crystal & space group & theory & mean distance from Ru to its 6 nearest neighbours [Å] & mean distance from Ir to its 6 nearest neighbours [Å] \\
\hline
La2IrRu2Ni & C2/m & r2SCAN & 2.667 & 2.744 \\